Computed values

At the PBEsol level, the Ca3Mg4La(1 1 0) surface (space group P4/mmm) (8.3 Å film) shows a work function of 3.18 eV.
According to LDA, the SrPdAuSn2(1 0 0) surface (space group P4/nmm) (4.7 Å film) has a work function of 3.50 eV.